formula; method; remark; result
I4/mmm Ba2SnO4(001) on F-43m ZnTe(110); r²SCAN+rVV10 with HSE06 band edges; -; "valence band offset (film relative to the substrate) -2.45 eV; conduction band offset (film relative to the substrate) -0.06 eV"
HfO2/crystalline YZrN2 interface; DFT-r2SCAN; a learned potential made the glass; "vacuum work function of the electrode cleaved from the insulator 2.318 eV; unrelaxed work of separation 2.350 J m-2"
AuGa on a GaN (000-1) substrate; DFT-r2SCAN; -; interfacial energy γ 1.21 J m-2
TaPd3 on GaAs(110); DFT-r2SCAN; -; interfacial energy γ 0.66 J m-2